{"compound": "Zn4SeS3", "space_group": "P-43m", "system": "As on Zn's site, an ordered alloy", "method": "r2SCAN with HSE06 band edges", "zero-phonon line (ZPL) for hole capture at q = 0 [eV]": 1.84, "lattice reorganization energy λ (h⁺ capture, initial q = 0) [eV]": 0.71, "average phonon energy for hole capture in charge state 0 [meV]": 17, "lower bound on the Huang–Rhys factor S for hole capture in charge state 0": 41.2, "ΔE_b (classical, nonradiative hole capture, q = 0) [eV]": 0.45, "free-to-bound emission linewidth at 300 K (hole capture in charge state 0) [eV]": 0.46}
{"compound": "zircon-type hafnium silicate", "system": "Au_Hf defect", "method": "hybrid DFT (HSE06)", "0–0 transition energy for electron capture starting from charge state -1 [eV]": 4.45, "lattice relaxation energy for electron capture by the -1 charge state [eV]": 1.25, "mean energy of the phonons coupled to electron capture by a center of charge -1 [meV]": 89, "lower bound on the Huang–Rhys factor S for electron capture in charge state -1": 14.0, "classical NMP barrier (e⁻ capture, initial charge state -1) [eV]": 2.06, "free-to-bound emission peak (radiative electron capture, initial q = -1) [eV]": 3.20}
{"compound": "cubic InAl3As4", "space_group": "P-43m", "system": "Ru_i defect, an ordered alloy", "method": "hybrid DFT (HSE06)", "remark": "a lower state may be missing; this method missed its lab check on levels", "0–0 transition energy for electron capture starting from charge state +1 [eV]": 1.29, "lattice relaxation energy for electron capture by the +1 charge state [eV]": 0.22, "mean energy of the phonons coupled to electron capture by a center of charge +1 [meV]": 26, "lower bound on the Huang–Rhys factor S for electron capture in charge state +1": 8.3, "classical NMP barrier (e⁻ capture, initial charge state +1) [eV]": 1.33, "free-to-bound emission peak (radiative electron capture, initial q = +1) [eV]": 1.08}
{"compound": "HZO", "space_group": "P-1", "system": "Pt_i defect, an ordered alloy", "method": "r2SCAN with HSE06 band edges", "remark": "a lower state may be missing", "zero-phonon line (ZPL) for hole capture at q = 0 [eV]": 2.78, "lattice reorganization energy λ (h⁺ capture, initial q = 0) [eV]": 1.33, "free-to-bound emission linewidth at 300 K (hole capture in charge state 0) [eV]": 0.68}
{"compound": "alpha-quartz germanium dioxide", "system": "Nb_Ge defect", "method": "r2SCAN with HSE06 band edges + a polaron self-interaction correction", "remark": "a charge may not be stable; this method missed its lab check on levels", "zero-phonon line (ZPL) for hole capture at q = 0 [eV]": 4.60, "lattice reorganization energy λ (h⁺ capture, initial q = 0) [eV]": 1.07, "average phonon energy for hole capture in charge state 0 [meV]": 88, "lower bound on the Huang–Rhys factor S for hole capture in charge state 0": 12.2, "ΔE_b (classical, nonradiative hole capture, q = 0) [eV]": 2.91, "free-to-bound emission linewidth at 300 K (hole capture in charge state 0) [eV]": 0.75}
{"compound": "α-gallium oxide", "system": "Be_Ga defect", "method": "DD-RSH-CAM", "remark": "a charge may not be stable; this method missed its lab check on levels", "0–0 transition energy for electron capture starting from charge state 0 [eV]": 3.72, "lattice relaxation energy for electron capture by the 0 charge state [eV]": 1.45, "mean energy of the phonons coupled to electron capture by a center of charge 0 [meV]": 54, "lower bound on the Huang–Rhys factor S for electron capture in charge state 0": 26.7, "classical NMP barrier (e⁻ capture, initial charge state 0) [eV]": 0.88, "free-to-bound emission peak (radiative electron capture, initial q = 0) [eV]": 2.26}
{"compound": "tetragonal perovskite barium titanate", "system": "Pd_Ba defect", "method": "DD-RSH-CAM", "remark": "the perfect host is probably unstable at 0 K", "0–0 transition energy for electron capture starting from charge state +1 [eV]": 2.96, "lattice relaxation energy for electron capture by the +1 charge state [eV]": 1.13, "mean energy of the phonons coupled to electron capture by a center of charge +1 [meV]": 70, "lower bound on the Huang–Rhys factor S for electron capture in charge state +1": 16.1, "classical NMP barrier (e⁻ capture, initial charge state +1) [eV]": 0.74, "free-to-bound emission peak (radiative electron capture, initial q = +1) [eV]": 1.83}
{"compound": "GaAl3P4", "space_group": "P-43m", "system": "Hf on Ga's site, an ordered alloy", "method": "DD-RSH-CAM", "remark": "this method missed its lab check on levels", "zero-phonon line (ZPL) for hole capture at q = 0 [eV]": 2.05, "lattice reorganization energy λ (h⁺ capture, initial q = 0) [eV]": 0.12, "emission peak energy for radiative hole capture in charge state 0 [eV]": 1.94, "free-to-bound emission linewidth at 300 K (hole capture in charge state 0) [eV]": 0.18}
{"compound": "tetragonal MgZnSe2", "space_group": "P-4m2", "system": "Ge_Mg defect, an ordered alloy", "method": "DD-RSH-CAM", "remark": "a charge may not be stable", "zero-phonon line (ZPL) for hole capture at q = +1 [eV]": 1.93, "lattice reorganization energy λ (h⁺ capture, initial q = +1) [eV]": 0.74, "average phonon energy for hole capture in charge state +1 [meV]": 23, "lower bound on the Huang–Rhys factor S for hole capture in charge state +1": 32.5, "ΔE_b (classical, nonradiative hole capture, q = +1) [eV]": 0.47, "emission peak energy for radiative hole capture in charge state +1 [eV]": 1.19}
{"compound": "Al7BN8", "space_group": "Cm", "system": "Ce on B's site, an ordered alloy", "method": "r2SCAN with HSE06 band edges", "remark": "not checked against measurements", "zero-phonon line (ZPL) for hole capture at q = 0 [eV]": 2.58, "lattice reorganization energy λ (h⁺ capture, initial q = 0) [eV]": 0.61, "average phonon energy for hole capture in charge state 0 [meV]": 81, "lower bound on the Huang–Rhys factor S for hole capture in charge state 0": 7.5, "ΔE_b (classical, nonradiative hole capture, q = 0) [eV]": 1.60, "free-to-bound emission linewidth at 300 K (hole capture in charge state 0) [eV]": 0.55}
{"compound": "YAG (YAG)", "space_group": "Ia-3d", "system": "Cd_Al defect, on the 16a site with 6 O neighbours at a mean 1.92 Å", "method": "DD-RSH-CAM", "remark": "a lower state may be missing; a charge may not be stable; this method missed its lab check on levels", "0–0 transition energy for electron capture starting from charge state 0 [eV]": 6.21, "lattice relaxation energy for electron capture by the 0 charge state [eV]": 0.87, "mean energy of the phonons coupled to electron capture by a center of charge 0 [meV]": 77, "lower bound on the Huang–Rhys factor S for electron capture in charge state 0": 11.3, "classical NMP barrier (e⁻ capture, initial charge state 0) [eV]": 8.21, "free-to-bound emission peak (radiative electron capture, initial q = 0) [eV]": 5.34}
{"compound": "cubic Al4Sb3As", "space_group": "P-43m", "system": "Ir_Al defect, an ordered alloy", "method": "hybrid DFT (HSE06)", "remark": "a lower state may be missing", "0–0 transition energy for electron capture starting from charge state +1 [eV]": 1.06, "lattice relaxation energy for electron capture by the +1 charge state [eV]": 0.12, "mean energy of the phonons coupled to electron capture by a center of charge +1 [meV]": 25, "lower bound on the Huang–Rhys factor S for electron capture in charge state +1": 4.9, "classical NMP barrier (e⁻ capture, initial charge state +1) [eV]": 1.76, "free-to-bound emission peak (radiative electron capture, initial q = +1) [eV]": 0.94}
{"compound": "ordered inverse spinel zinc orthostannate", "space_group": "P4122", "system": "Ta_Zn defect, on the 4a site with 6 O neighbours at a mean 2.13 Å", "method": "hybrid DFT (HSE06)", "remark": "a lower state may be missing", "zero-phonon line (ZPL) for hole capture at q = +2 [eV]": 3.10, "lattice reorganization energy λ (h⁺ capture, initial q = +2) [eV]": 0.81, "average phonon energy for hole capture in charge state +2 [meV]": 73, "lower bound on the Huang–Rhys factor S for hole capture in charge state +2": 11.2, "ΔE_b (classical, nonradiative hole capture, q = +2) [eV]": 1.62, "emission peak energy for radiative hole capture in charge state +2 [eV]": 2.29}
{"compound": "orthorhombic MgZnO2", "space_group": "Pmc21", "system": "Ag_i defect, an ordered alloy", "method": "r2SCAN with HSE06 band edges", "remark": "a lower state may be missing; an unsure finite-size correction", "0–0 transition energy for electron capture starting from charge state +2 [eV]": 3.25, "lattice relaxation energy for electron capture by the +2 charge state [eV]": 0.84, "emission FWHM at 300 K for electron capture in charge state +2 [eV]": 0.55}
{"compound": "rutile magnesium fluoride", "system": "W_i defect", "method": "DD-RSH-CAM", "remark": "a lower state may be missing; this method missed its lab check on levels", "0–0 transition energy for electron capture starting from charge state +4 [eV]": 8.91, "lattice relaxation energy for electron capture by the +4 charge state [eV]": 1.96, "mean energy of the phonons coupled to electron capture by a center of charge +4 [meV]": 74, "lower bound on the Huang–Rhys factor S for electron capture in charge state +4": 26.4, "classical NMP barrier (e⁻ capture, initial charge state +4) [eV]": 6.15, "free-to-bound emission peak (radiative electron capture, initial q = +4) [eV]": 6.95}
{"compound": "antiferroelectric lead zirconate", "system": "Ru_i defect", "method": "r2SCAN with HSE06 band edges", "remark": "a lower state may be missing", "zero-phonon line (ZPL) for hole capture at q = +1 [eV]": 2.05, "lattice reorganization energy λ (h⁺ capture, initial q = +1) [eV]": 0.62, "average phonon energy for hole capture in charge state +1 [meV]": 47, "lower bound on the Huang–Rhys factor S for hole capture in charge state +1": 13.1, "ΔE_b (classical, nonradiative hole capture, q = +1) [eV]": 0.84, "free-to-bound emission linewidth at 300 K (hole capture in charge state +1) [eV]": 0.47}
{"compound": "gallium antimonide", "system": "vanadium-for-gallium substitution", "method": "hybrid DFT (HSE06)", "remark": "an unsure finite-size correction; this method missed its lab check on levels", "zero-phonon line (ZPL) for hole capture at q = -1 [eV]": 0.61, "lattice reorganization energy λ (h⁺ capture, initial q = -1) [eV]": 0.16, "average phonon energy for hole capture in charge state -1 [meV]": 16, "lower bound on the Huang–Rhys factor S for hole capture in charge state -1": 10.1, "ΔE_b (classical, nonradiative hole capture, q = -1) [eV]": 0.31, "emission peak energy for radiative hole capture in charge state -1 [eV]": 0.45}
{"compound": "rhombohedral perovskite lanthanum aluminate", "system": "W_La defect", "method": "DD-RSH-CAM", "zero-phonon line (ZPL) for hole capture at q = 0 [eV]": 4.48, "lattice reorganization energy λ (h⁺ capture, initial q = 0) [eV]": 2.13, "average phonon energy for hole capture in charge state 0 [meV]": 45, "lower bound on the Huang–Rhys factor S for hole capture in charge state 0": 46.8, "ΔE_b (classical, nonradiative hole capture, q = 0) [eV]": 0.65, "emission peak energy for radiative hole capture in charge state 0 [eV]": 2.35}
{"compound": "cubic boron arsenide", "system": "Pt_i defect", "method": "DD-RSH-CAM", "remark": "a lower state may be missing; this method missed its lab check on levels", "0–0 transition energy for electron capture starting from charge state +1 [eV]": 1.53}
{"compound": "cubic boron nitride", "system": "Pd_B defect", "method": "r2SCAN with HSE06 band edges", "zero-phonon line (ZPL) for hole capture at q = -1 [eV]": 3.55, "lattice reorganization energy λ (h⁺ capture, initial q = -1) [eV]": 0.48, "average phonon energy for hole capture in charge state -1 [meV]": 119, "lower bound on the Huang–Rhys factor S for hole capture in charge state -1": 4.1, "ΔE_b (classical, nonradiative hole capture, q = -1) [eV]": 4.86, "free-to-bound emission linewidth at 300 K (hole capture in charge state -1) [eV]": 0.57}
{"compound": "rhombohedral bismuth telluride", "system": "Ru_Bi defect", "method": "r2SCAN+rVV10 with HSE06 band edges", "remark": "a charge may not be stable; this method missed its lab check on levels", "0–0 transition energy for electron capture starting from charge state 0 [eV]": 0.49, "lattice relaxation energy for electron capture by the 0 charge state [eV]": 0.08, "emission FWHM at 300 K for electron capture in charge state 0 [eV]": 0.15}